DFT results

Task: estimate the r2SCAN+rVV10 result for Br3Ca6NP2 in #12.
Answer: calculated Eg (direct) 2.13 eV

Task: estimate the HSE result for Br7Mg2Rb2Tl in #139.
Answer: calculated Eg (direct) 5.03 eV, calculated Eg (with SOC) 4.47 eV and calculated lowest direct bandgap including spin-orbit interaction 4.71 eV

Q: What does HSE give for Ge2HfIr2Li2Ti in #115?
A: The calculated Eg (direct) is 2.28 eV, the calculated Eg (with SOC) is 1.82 eV and the calculated lowest direct bandgap including spin-orbit interaction is 2.28 eV.

Q: What does HSE give for LiCmF4 in #88?
A: The calculated Eg (direct) is 7.56 eV and the calculated Eg (with SOC) is 6.57 eV.

Task: estimate the HSE result for C10H10Cl10Cu3N2 in #2.
Answer: calculated Eg (direct) 2.89 eV

Task: estimate the HSE result for Yb2SiS4 in P21/m.
Answer: calculated Eg (direct) 2.02 eV, calculated Eg (with SOC) 1.41 eV and calculated lowest direct bandgap including spin-orbit interaction 1.42 eV

Task: estimate the HSE result for Cl4F2NbRb2 in #12.
Answer: calculated Eg (direct) 2.57 eV

Q: What does HSE give for F6In3Sc in #87?
A: The calculated Eg (direct) is 3.46 eV and the calculated Eg (with SOC) is 2.67 eV.

Task: estimate the HSE result for FeK3O8P2 in #164.
Answer: calculated Eg (direct) 3.21 eV

Q: What does r2SCAN+rVV10 give for C9H14O5 in P21?
A: The calculated Eg (direct) is 4.82 eV.

Q: What does HSE give for Ba3O6Y2 in #55?
A: The calculated Eg (direct) is 4.24 eV and the calculated Eg (with SOC) is 3.95 eV.

Q: What does r2SCAN+rVV10 give for NpRb2S6Ta in #166?
A: The calculated Eg (direct) is 0.20 eV and the calculated Eg (with SOC) is 0.11 eV.

Q: What does HSE give for langbeinite-type Ca2K2O12S3 in #198?
A: The calculated Eg (direct) is 7.26 eV and the calculated Eg (with SOC) is 7.26 eV.

Task: estimate the r²SCAN result for AgKN4O12 in #14.
Answer: calculated Eg (direct) 1.39 eV

Task: estimate the HSE result for Al4S7Sn in #31.
Answer: calculated Eg (direct) 3.92 eV, calculated Eg (with SOC) 3.79 eV and calculated lowest direct bandgap including spin-orbit interaction 3.85 eV

Task: estimate the HSE result for AlNaO4Pt in #74.
Answer: calculated Eg (direct) 3.69 eV, calculated Eg (with SOC) 3.65 eV and calculated lowest direct bandgap including spin-orbit interaction 3.65 eV

Q: What does HSE give for Ag2Cs2SSe in #11?
A: The calculated Eg (direct) is 2.96 eV and the calculated Eg (with SOC) is 2.95 eV.

Task: estimate the r2SCAN+rVV10 result for SbSe2Tl in #11.
Answer: calculated Eg (direct) 0.84 eV and calculated Eg (with SOC) 0.71 eV
Experimentally, SbSe2Tl (monoclinic, P21) has a band gap of 0.82 eV (single crystal).

Q: What does GW (G₀W₀@r2SCAN) give for CaBi2O4 in C2/m?
A: The calculated Eg (direct) is 3.55 eV, the QP renormalization factor Z_VBM is 0.77, the spectral weight of the quasiparticle peak at the CBM is 0.83, the calculated Eg (with SOC) is 3.17 eV and the calculated lowest direct bandgap including spin-orbit interaction is 3.49 eV.

Q: What does HSE give for K2P2Ti in #72?
A: The calculated Eg (direct) is 1.09 eV and the calculated Eg (with SOC) is 1.09 eV.

Task: estimate the HSE result for MgCl2·2H2O in #12.
Answer: calculated Eg (direct) 6.96 eV and calculated Eg (with SOC) 6.96 eV

Q: What does HSE give for C14H8Cl5O3PS in #2?
A: The calculated Eg (direct) is 4.56 eV and the calculated Eg (with SOC) is 4.54 eV.

Q: What does HSE give for Be2Cl6Ge in #15?
A: The calculated Eg (direct) is 4.31 eV and the calculated Eg (with SOC) is 4.31 eV.

Task: estimate the HSE result for B5Ba3Be2HO13 in #8.
Answer: calculated Eg (direct) 5.19 eV and calculated Eg (with SOC) 5.19 eV